{"compound": "H2Mo", "space_group": "Fm-3m", "method": "r2SCAN+rVV10", "formation energy [eV/atom]": 0.06}
{"compound": "Hf2N3Nb", "space_group": "P-6m2", "method": "r2SCAN", "formation energy [eV/atom]": -1.52}